an extra C atom in amorphous Ta4N5, mean over cells by DFT (r2SCAN) (remark: not checked against measurements; the glass itself settled at a site, which makes this unsure; a learned potential made the glass) => zero-point correction to the activation energy of diffusion -0.02 eV
an extra O atom in amorphous Ti35Al15N50, mean over cells by DFT (r2SCAN) (remark: not checked against measurements; the glass itself settled at a saddle, which makes this unsure; a most stable site has a host atom moved to another place, and a lower one may have been missed; leaves out a cell with no converged saddle; a learned potential made the glass) => zero-point correction to the activation energy of diffusion -0.02 eV